Computed values

[r2SCAN meta-GGA] amorphous Ga-Zn oxide (Ga:Zn = 5:1), O atom (bonded to 3 Ga; to 4 Ga without the defect; 3.02 Å from the defect) at an O vacancy (charge +2; the missing O was bonded to 3 Ga; nearest metals Ga at 2.3 Å, Ga at 2.3 Å, Ga at 2.6 Å, Ga at 2.8 Å and Ga at 3.5 Å) (remark: not checked against measurements; a learned potential made the glass; without the cell's charged background, about 0.2 eV higher per unit of positive charge; with the core hole its sign may differ): initial-state O 1s core-level shift (CLS) from the mean O binding energy in the defect-free film = -0.08 eV, initial-state O 1s core-level binding energy shift relative to the same atom in the defect-free structure = 0.04 eV
[r2SCAN meta-GGA] amorphous InGaZnO4 of low density (5.24 g/cm³), O atom (bonded to 1 In, 1 Ga and 2 Zn; 3.95 Å from the defect) at an O vacancy holding one H (charge -1; as H on metal; the missing O was bonded to 1 Ga and 2 Zn; nearest metals Zn at 1.3 Å, Zn at 1.6 Å, Ga at 1.7 Å, In at 3.1 Å and Zn at 3.5 Å) (remark: not checked against measurements; a learned potential made the glass; metals trap two of the electrons, and in HSE06 such forms are almost never as stable as charge +1; without the cell's charged background, about 0.2 eV higher per unit of positive charge; with the core hole its sign may differ): initial-state O 1s core-level shift (CLS) from the mean O binding energy in the defect-free film = -0.03 eV, initial-state O 1s core-level binding energy shift relative to the same atom in the defect-free structure = 0.03 eV
[r2SCAN meta-GGA] amorphous In-Ga-Zn oxide (In:Ga:Zn = 1:1:4), O atom (bonded to 2 In and 2 Zn; 2.72 Å from the defect) at an O vacancy holding two H (charge +2; as one H on metal and a hydroxyl; the missing O was bonded to 1 In and 3 Zn; nearest metals Zn at 1.9 Å, Zn at 2.0 Å, Zn at 2.4 Å, In at 2.6 Å and Ga at 3.1 Å) (remark: not checked against measurements; a learned potential made the glass; without the cell's charged background, about 0.2 eV higher per unit of positive charge; with the core hole its sign may differ): initial-state O 1s core-level shift (CLS) from the mean O binding energy in the defect-free film = 0.54 eV, initial-state O 1s core-level binding energy shift relative to the same atom in the defect-free structure = 0.58 eV
[r2SCAN meta-GGA] amorphous In-Ga mixed oxide with a molar In-to-Ga ratio of 1:1, O atom (bonded to 2 In and 1 Ga; 3.49 Å from the defect) at an O vacancy holding two H (charge +2; as one H on metal and a hydroxyl; the missing O was bonded to 1 In and 2 Ga; nearest metals In at 2.0 Å, Ga at 2.2 Å, Ga at 2.2 Å, Ga at 3.2 Å and In at 3.3 Å) (remark: not checked against measurements; a learned potential made the glass; the structure isn't a minimum in HSE06; without the cell's charged background, about 0.2 eV higher per unit of positive charge; with the core hole its sign may differ): initial-state O 1s core-level shift (CLS) from the mean O binding energy in the defect-free film = 0.23 eV, initial-state O 1s core-level binding energy shift relative to the same atom in the defect-free structure = 0.09 eV
[r2SCAN meta-GGA] amorphous In-Zn oxide (In:Zn = 1:1), O atom (bonded to 4 In; 3.48 Å from the defect) at an O vacancy (charge +2; the missing O was bonded to 3 In and 1 Zn; nearest metals In at 2.1 Å, Zn at 2.5 Å, In at 2.6 Å, In at 2.6 Å and In at 3.5 Å) (remark: not checked against measurements; a learned potential made the glass; includes a lasting rearrangement of the glass; without the cell's charged background, about 0.2 eV higher per unit of positive charge; with the core hole its sign may differ): initial-state O 1s core-level shift (CLS) from the mean O binding energy in the defect-free film = -0.57 eV, initial-state O 1s core-level binding energy shift relative to the same atom in the defect-free structure = -0.54 eV
[r2SCAN meta-GGA] amorphous Ga-Zn mixed oxide with a molar Ga-to-Zn ratio of 1:5, O atom (bonded to 4 Zn; 3.02 Å from the defect) at interstitial H (charge -1; as H on metal; nearest metals Zn at 1.7 Å, Zn at 1.8 Å, Zn at 2.6 Å, Zn at 3.3 Å and Zn at 3.3 Å) (remark: not checked against measurements; a learned potential made the glass; usually not the lowest form at this charge; without the cell's charged background, about 0.2 eV higher per unit of positive charge; with the core hole its sign may differ): initial-state O 1s core-level shift (CLS) from the mean O binding energy in the defect-free film = 0.08 eV, initial-state O 1s core-level binding energy shift relative to the same atom in the defect-free structure = -0.03 eV
[r2SCAN meta-GGA] amorphous In-Zn mixed oxide with a molar In-to-Zn ratio of 1:5, O atom (bonded to 2 In and 2 Zn; 2.83 Å from the defect) at interstitial H (charge +1; as a hydroxyl; nearest metals Zn at 2.4 Å, Zn at 2.5 Å, Zn at 2.6 Å, Zn at 2.6 Å and Zn at 2.7 Å) (remark: not checked against measurements; a learned potential made the glass; includes a lasting rearrangement of the glass; without the cell's charged background, about 0.2 eV higher per unit of positive charge; with the core hole its sign may differ): initial-state O 1s core-level shift (CLS) from the mean O binding energy in the defect-free film = -0.01 eV, initial-state O 1s core-level binding energy shift relative to the same atom in the defect-free structure = 0.09 eV
[r2SCAN meta-GGA] amorphous InGaZnO_x (In/Ga/Zn molar ratio 1/3/6), O atom (bonded to 1 In and 2 Zn; 3.14 Å from the defect) at an O vacancy (charge +2; the missing O was bonded to 1 In, 2 Ga and 1 Zn; nearest metals Zn at 2.3 Å, In at 2.6 Å, Ga at 2.8 Å, Ga at 2.9 Å and Ga at 3.1 Å) (remark: not checked against measurements; a learned potential made the glass; without the cell's charged background, about 0.2 eV higher per unit of positive charge; with the core hole its sign may differ): initial-state O 1s core-level shift (CLS) from the mean O binding energy in the defect-free film = -0.36 eV, initial-state O 1s core-level binding energy shift relative to the same atom in the defect-free structure = 0.08 eV
[r2SCAN meta-GGA] amorphous In-Ga-Zn oxide (In:Ga:Zn = 3:1:1), O atom (bonded to 2 In and 2 Zn; 2.58 Å from the defect) at an O vacancy (charge +2; the missing O was bonded to 2 In and 2 Zn; nearest metals Zn at 2.2 Å, In at 2.4 Å, In at 2.5 Å, Zn at 2.7 Å and Ga at 3.4 Å) (remark: not checked against measurements; a learned potential made the glass; without the cell's charged background, about 0.2 eV higher per unit of positive charge; with the core hole its sign may differ): initial-state O 1s core-level shift (CLS) from the mean O binding energy in the defect-free film = 0.64 eV, initial-state O 1s core-level binding energy shift relative to the same atom in the defect-free structure = 0.18 eV
[r2SCAN meta-GGA] In2O3 (amorphous), O atom (bonded to 3 In; 3.86 Å from the defect) at an O vacancy holding one H (charge -1; as H on metal; the missing O was bonded to 3 In; nearest metals In at 1.4 Å, In at 1.9 Å, In at 2.3 Å, In at 3.1 Å and In at 3.8 Å) (remark: not checked against measurements; a learned potential made the glass; metals trap two of the electrons, and in HSE06 such forms are almost never as stable as charge +1; without the cell's charged background, about 0.2 eV higher per unit of positive charge; with the core hole its sign may differ): initial-state O 1s core-level shift (CLS) from the mean O binding energy in the defect-free film = -0.13 eV, initial-state O 1s core-level binding energy shift relative to the same atom in the defect-free structure = -0.04 eV
[r2SCAN meta-GGA] amorphous In-Ga-Zn oxide (In:Ga:Zn = 4:1:1), O atom (bonded to 2 In and 2 Ga; 3.85 Å from the defect) at an O vacancy (charge +2; the missing O was bonded to 4 In; nearest metals In at 2.3 Å, In at 2.3 Å, In at 2.5 Å, In at 2.6 Å and Ga at 3.7 Å) (remark: not checked against measurements; a learned potential made the glass; without the cell's charged background, about 0.2 eV higher per unit of positive charge; with the core hole its sign may differ): initial-state O 1s core-level shift (CLS) from the mean O binding energy in the defect-free film = 0.46 eV, initial-state O 1s core-level binding energy shift relative to the same atom in the defect-free structure = 0.31 eV
[r2SCAN meta-GGA] amorphous In-Ga mixed oxide with a molar In-to-Ga ratio of 1:5, O atom (bonded to 3 Ga; 3.26 Å from the defect) at interstitial H (charge -1; as a hydroxyl; nearest metals Ga at 2.5 Å, Ga at 2.5 Å, Ga at 2.7 Å, Ga at 3.0 Å and Ga at 3.1 Å) (remark: not checked against measurements; a learned potential made the glass; metals trap two of the electrons, and in HSE06 such forms are almost never as stable as charge +1; includes a lasting rearrangement of the glass; without the cell's charged background, about 0.2 eV higher per unit of positive charge; with the core hole its sign may differ): initial-state O 1s core-level shift (CLS) from the mean O binding energy in the defect-free film = 0.09 eV, initial-state O 1s core-level binding energy shift relative to the same atom in the defect-free structure = -0.10 eV
[r2SCAN meta-GGA] amorphous InGaZnO_x (In/Ga/Zn molar ratio 10/1/1), O atom (bonded to 3 In and 1 Zn; 3.89 Å from the defect) at interstitial H (charge +1; as a hydroxyl; nearest metals Zn at 2.2 Å, In at 2.5 Å, In at 2.6 Å, In at 2.7 Å and In at 2.9 Å) (remark: not checked against measurements; a learned potential made the glass; without the cell's charged background, about 0.2 eV higher per unit of positive charge; with the core hole its sign may differ): initial-state O 1s core-level shift (CLS) from the mean O binding energy in the defect-free film = 0.50 eV, initial-state O 1s core-level binding energy shift relative to the same atom in the defect-free structure = 0.34 eV
[r2SCAN meta-GGA] amorphous InGaZnO_x (In/Ga/Zn molar ratio 1/2/1), O atom (bonded to 1 In and 2 Ga; 3.16 Å from the defect) at interstitial H (charge +1; as a hydroxyl; nearest metals Zn at 2.3 Å, Ga at 2.5 Å, In at 2.7 Å, Zn at 2.8 Å and Ga at 3.0 Å) (remark: not checked against measurements; a learned potential made the glass; includes a lasting rearrangement of the glass; without the cell's charged background, about 0.2 eV higher per unit of positive charge; with the core hole its sign may differ): initial-state O 1s core-level shift (CLS) from the mean O binding energy in the defect-free film = 0.20 eV, initial-state O 1s core-level binding energy shift relative to the same atom in the defect-free structure = -0.01 eV
[r2SCAN meta-GGA] amorphous InGaZnO_x (In/Ga/Zn molar ratio 1/3/2), O atom (neighbours Ga at 1.90 Å (which has 5 O), Ga at 1.94 Å (4 O), Zn at 2.18 Å (4 O), In at 2.25 Å (5 O); 1.91 Å from the defect) at an O vacancy (charge +2; the missing O was bonded to 3 Ga; nearest metals Ga at 1.9 Å, Ga at 1.9 Å, Ga at 2.4 Å, Zn at 2.7 Å and Zn at 3.1 Å) (remark: not checked against measurements; a learned potential made the glass; without the cell's charged background, about 0.2 eV higher per unit of positive charge; with the core hole its sign may differ): initial-state O 1s core-level shift (CLS) from the mean O binding energy in the defect-free film = 0.92 eV, initial-state O 1s core-level binding energy shift relative to the same atom in the defect-free structure = 1.70 eV
[r2SCAN meta-GGA] amorphous InGaZnO_x (In/Ga/Zn molar ratio 3/2/1), O atom (neighbours Ga at 1.91 Å (which has 4 O), In at 2.10 Å (6 O), In at 2.11 Å (5 O); 2.44 Å from the defect) at an O vacancy holding one H (charge -1; as H on metal; the missing O was bonded to 2 In and 2 Ga; nearest metals Ga at 2.0 Å, In at 2.1 Å, In at 2.2 Å, Ga at 2.2 Å and In at 3.5 Å) (remark: not checked against measurements; a learned potential made the glass; metals trap two of the electrons, and in HSE06 such forms are almost never as stable as charge +1; without the cell's charged background, about 0.2 eV higher per unit of positive charge; with the core hole its sign may differ): initial-state O 1s core-level shift (CLS) from the mean O binding energy in the defect-free film = -0.54 eV, initial-state O 1s core-level binding energy shift relative to the same atom in the defect-free structure = -0.57 eV
[r2SCAN meta-GGA] amorphous InGaZnO_x (In/Ga/Zn molar ratio 5/1/6), O atom (bonded to 2 In and 2 Zn; 3.69 Å from the defect) at an O vacancy holding one H (charge -1; as H on metal; the missing O was bonded to 3 In; nearest metals In at 1.9 Å, In at 2.2 Å, In at 2.4 Å, In at 2.5 Å and Ga at 3.6 Å) (remark: not checked against measurements; a learned potential made the glass; it may ionize in a larger cell; metals trap two of the electrons, and in HSE06 such forms are almost never as stable as charge +1; includes a lasting rearrangement of the glass; without the cell's charged background, about 0.2 eV higher per unit of positive charge; with the core hole its sign may differ): initial-state O 1s core-level shift (CLS) from the mean O binding energy in the defect-free film = -0.21 eV, initial-state O 1s core-level binding energy shift relative to the same atom in the defect-free structure = -0.01 eV
[r2SCAN meta-GGA] amorphous In-Ga mixed oxide with a molar In-to-Ga ratio of 3:1, O atom (bonded to 1 In and 2 Ga; 2.98 Å from the defect) at an O vacancy (charge +2; the missing O was bonded to 1 In and 2 Ga; nearest metals Ga at 2.0 Å, Ga at 2.1 Å, In at 2.2 Å, Ga at 3.2 Å and In at 3.2 Å) (remark: not checked against measurements; a learned potential made the glass; without the cell's charged background, about 0.2 eV higher per unit of positive charge; with the core hole its sign may differ): initial-state O 1s core-level shift (CLS) from the mean O binding energy in the defect-free film = -0.08 eV, initial-state O 1s core-level binding energy shift relative to the same atom in the defect-free structure = 0.05 eV
[r2SCAN meta-GGA] Ga2O3 (amorphous), O atom (neighbours Ga at 1.84 Å (which has 4 O), Ga at 1.90 Å (5 O), Ga at 1.91 Å (5 O)), quenched, defect-free, sample ID 1 (remark: not checked against measurements; a learned potential made the glass): initial-state O 1s core-level shift (CLS) from the mean O binding energy in the defect-free film = 0.19 eV
[r2SCAN meta-GGA] amorphous InGaZnO_x (In/Ga/Zn molar ratio 1/1/2), O atom (bonded to 3 In and 1 Zn; 2.99 Å from the defect) at an O vacancy holding one H (charge +1; as H on metal; the missing O was bonded to 3 In and 1 Zn; nearest metals Zn at 1.9 Å, In at 2.2 Å, In at 2.3 Å, In at 2.7 Å and Zn at 3.6 Å) (remark: not checked against measurements; a learned potential made the glass; includes a lasting rearrangement of the glass; without the cell's charged background, about 0.2 eV higher per unit of positive charge; with the core hole its sign may differ): initial-state O 1s core-level shift (CLS) from the mean O binding energy in the defect-free film = 0.56 eV, initial-state O 1s core-level binding energy shift relative to the same atom in the defect-free structure = 0.23 eV
[r2SCAN meta-GGA] amorphous InGaZnO_x (In/Ga/Zn molar ratio 3/1/2), O atom (bonded to 1 In, 1 Ga and 1 Zn; 3.42 Å from the defect) at interstitial H (charge +1; as a hydroxyl; nearest metals Zn at 2.2 Å, Ga at 2.5 Å, Ga at 2.8 Å, Zn at 2.8 Å and In at 3.0 Å) (remark: not checked against measurements; a learned potential made the glass; without the cell's charged background, about 0.2 eV higher per unit of positive charge; with the core hole its sign may differ): initial-state O 1s core-level shift (CLS) from the mean O binding energy in the defect-free film = 0.20 eV, initial-state O 1s core-level binding energy shift relative to the same atom in the defect-free structure = 0.49 eV
[r2SCAN meta-GGA] amorphous In-Ga mixed oxide with a molar In-to-Ga ratio of 1:2, O atom (neighbours In at 2.08 Å (which has 6 O), In at 2.17 Å (6 O), In at 2.17 Å (5 O), In at 2.63 Å (5 O); 2.7 Å from the defect) at interstitial H (charge -1; as H on metal; nearest metals In at 1.8 Å, In at 2.0 Å, Ga at 2.8 Å, In at 3.0 Å and In at 3.6 Å) (remark: not checked against measurements; a learned potential made the glass; usually not the lowest form at this charge; includes a lasting rearrangement of the glass; without the cell's charged background, about 0.2 eV higher per unit of positive charge; with the core hole its sign may differ): initial-state O 1s core-level shift (CLS) from the mean O binding energy in the defect-free film = -0.62 eV, initial-state O 1s core-level binding energy shift relative to the same atom in the defect-free structure = -0.59 eV
[r2SCAN meta-GGA] amorphous InGaZnO_x (In/Ga/Zn molar ratio 4/2/3), O atom (bonded to 2 In, 1 Ga and 1 Zn; 3.15 Å from the defect) at interstitial H (charge -1; as a hydroxyl; nearest metals In at 2.6 Å, In at 2.7 Å, In at 3.0 Å, Zn at 3.0 Å and In at 3.2 Å) (remark: not checked against measurements; a learned potential made the glass; metals trap two of the electrons, and in HSE06 such forms are almost never as stable as charge +1; without the cell's charged background, about 0.2 eV higher per unit of positive charge; with the core hole its sign may differ): initial-state O 1s core-level shift (CLS) from the mean O binding energy in the defect-free film = 0.04 eV, initial-state O 1s core-level binding energy shift relative to the same atom in the defect-free structure = 0.16 eV
[r2SCAN meta-GGA] amorphous Ga-Zn mixed oxide with a molar Ga-to-Zn ratio of 1:2, O atom (neighbours Zn at 1.97 Å (which has 4 O), Zn at 1.99 Å (4 O), Ga at 2.06 Å (5 O), Zn at 2.11 Å (5 O); 2.62 Å from the defect) at an O vacancy (charge +2; the missing O was bonded to 4 Zn; nearest metals Zn at 2.2 Å, Zn at 2.6 Å, Zn at 3.0 Å, Ga at 3.1 Å and Zn at 3.2 Å) (remark: not checked against measurements; a learned potential made the glass; without the cell's charged background, about 0.2 eV higher per unit of positive charge; with the core hole its sign may differ): initial-state O 1s core-level shift (CLS) from the mean O binding energy in the defect-free film = 0.24 eV, initial-state O 1s core-level binding energy shift relative to the same atom in the defect-free structure = 0.60 eV